Calculated properties

HSE run on ordered Sn₀.₀₆₂₅Ge₀.₁₂₅Si₀.₈₁₂₅ (space group No. 8) finished: calculated widest band gap in the vicinity of the Fermi level = 0.703 eV, calculated energy gap between occupied and unoccupied states = 0.703 eV
rMS-RPBEl run on Zr₄Cu₂Au₂AlGa₃ (space group No. 35) (remark: doubtful: it includes the strain energy of another functional's geometry) finished: alloy formation enthalpy from the P4̄3m parent compounds Zr₄Au₄AlGa₃ and Zr₄Cu₄AlGa₃ = 14.31 meV/atom
HSE run on AlInGa₃P₅ (space group No. 8) finished: reciprocal of the direction-averaged inverse hole effective mass = 0.248 mₑ, alloy formation enthalpy from the Imm2 parent compounds In₂Ga₃P₅ and Al₂Ga₃P₅ = 2.277 meV/atom
GGA-PBEsol run on lanthanum scandate (LaScO₃) (space group No. 11), neutral antisite La on the Sc sublattice, 30-atom cell, μi = μi(pure element) finished: formation energy E_f = 1.28 eV
SCAN+rVV10 run on Ga4Al2P3Sb3 (space group Pm), neutral Sb vacancy (next to 1 Al and 3 Ga), 24-atom cell, from the pure elements (remark: doubtful: it includes the strain energy of another functional's geometry) finished: formation energy E_f = 2.79 eV
BEEF-vdW run on In2S2Se, sheet finished: ionisation energy = 6.85 eV
r2SCAN+rVV10 run on Na₂YTlBr₆ (space group No. 146), substitutional Pb impurity at the Tl site, 1/4 substitution finished: calculated widest band gap in the vicinity of the Fermi level = 2.639 eV, calculated energy gap between occupied and unoccupied states = 1.337 eV
HSEsol run on Ga4PAsSb2 (space group Amm2) finished: calculated widest band gap in the vicinity of the Fermi level = 0.624 eV, calculated energy gap between occupied and unoccupied states = 0.624 eV
SevenNet-l3i5 (machine-learned potential) run on Zn₆TeSe₅ (space group No. 5) finished: polycrystalline transverse sound velocity = 2.102 km/s, θD^el = 248.7 K
r²SCAN run on BaPd2Au (space group R-3m), (11-20) surface, 11.6 Å film finished: surface energy = 0.93 J/m^2
GGA-PBEsol run on ScAl₂GaO₆ (space group No. 146) finished: volume = 9.6 Å^3/atom
SCAN+rVV10 run on Co11Si5 (space group Pm-3m) (remark: doubtful: it includes the strain energy of another functional's geometry) finished: formation energy from the elements = -0.38 eV per atom
vdW-DF-C09 run on K₂MnCl₄Br₂ (space group No. 139), (101)-oriented surface, 22.6 Å thick film finished: conduction band minimum below the vacuum level = 5.25 eV
GGA-PBEsol run on SrPt3 (space group C2/m), Ag substituting for Pt (site 2 of 3), 1 in 27 finished: substitution energy E_sub = 0.12 eV
WC run on InGa₂ (space group No. 227), substitutional Sn impurity at the Ga site, 1/16 substitution (remark: doubtful) finished: density of states N(E) averaged over approximately EF ± 0.4 eV = 0.433 states/eV per atom
HSE run on Rh4PdAl5 (space group P4/mmm) (remark: doubtful: it includes the strain energy of another functional's geometry) finished: formation energy from the elements = -1.28 eV per atom